When a Be-on-Al substitution (Be_Al) in YAG (Y3Al5O12) (Ia-3d, #230) (at the 24d position, 4 × O at ⟨d⟩ = 1.77 Å) is calculated with DFT (r2SCAN) (remark: this charge state isn't settled), the Be local moment for q = +2 (PAW sphere) is -0.01 μ_B.